Calculated properties

[LDA] SrScSn [P4/nmm] (remark: doubtful: it includes the strain energy of another functional's geometry): formation energy = -0.60 eV per atom
[HSEsol] CdYCu [P-62m]: volume = 20.4 Å³ per atom
[r2SCAN-L] CrRh3 [P-6m2]: density of states within about 0.4 eV of the Fermi level = 1.135 states/eV per atom
[HSE06] HgSbTeI (010) surface [Cm], 8.5 Å slab: computed smallest direct gap = 1.637 eV